Within r2SCAN meta-GGA, 413 MAX phase AlTi4N3 is found to have a specific surface energy of the easiest face in its most favourable termination of 1.91 J m-2 and a work function Φ for the most stable facet and termination of 3.49 eV.
tantalum(V) nitride (Cmcm) was studied in r2SCAN+rVV10, where its elongation of the Wulff shape equals 1.052, its Wulff shape flatness equals 1.06, its Wulff area ratio A_{hkl}/A_total for the dominant form equals 43 %, its surface energy weighted by Wulff facet area fractions equals 1.54 J m-2, its E_form (5 nm NP) equals -1.149 eV/atom and its sphericity of the equilibrium crystal shape equals 0.88.
CoGa2Al6 (P-62m) was studied in r2SCAN meta-GGA, where its average volume per atom equals 15.6 Å^3/atom.
Within HSE06 hybrid DFT, K5Na3Ta3Nb5O24 (P1) is found to have a computed minimum direct band gap of 3.56 eV and a computed band gap with SOC of 3.54 eV.
Li2Tl2SnTe4 (Fmm2) was studied in r2SCAN+rVV10, where its crystallographic density Dx equals 6.44 g/cc, its ΔE vs. competing phases equals 19 meV per atom and its cohesive energy equals 2.97 eV/atom.
ZnSiAsP (I212121) was studied in r2SCANh, where its net magnetization equals 0.00 Bohr magnetons per atom.
Within r2SCAN meta-GGA, Sr7PbAl16Si16O64 (P-3) is found to have a heat of formation of -3.21 eV/atom.
The (0001) facet of Ag3Au3In (P63/m) was studied in r2SCAN meta-GGA, where its surface formation energy equals 0.81 J m-2.
calcium monohydride (R-3m) was studied in rev-vdW-DF2, where its net magnetization equals 0.00 Bohr magnetons per atom.
The (115) facet of ScTiGe4 (Amm2) was studied in r2SCAN+rVV10, where its surface formation energy equals 1.46 J m-2.
Within DFT-LDA, MnP-type palladium monogermanide (Pnma) is found to have a bulk elastic modulus of 156 GPa.
calcium pyrovanadate (P-1) was studied in r2SCAN meta-GGA, where its shear modulus G equals 42 GPa and its modulus of elasticity in tension equals 106 GPa.
Within HSE06 hybrid DFT, CaInIO6 (P-31c) is found to have a computed minimum direct band gap of 4.38 eV and a computed band gap with SOC of 4.29 eV.
Within r2SCAN+rVV10, Ga2AlAsTe3 (Cc) is found to have an average volume per atom of 28.5 Å^3/atom.
Fe5Co (Cmmm) was studied in r2SCAN meta-GGA, where its ΔE for the lowest-energy site swap of two unlike atoms equals 0.04 eV.
Within HSE06 hybrid DFT, BaCaTe2 (R-3m) is found to have a computed energy gap of 2.15 eV.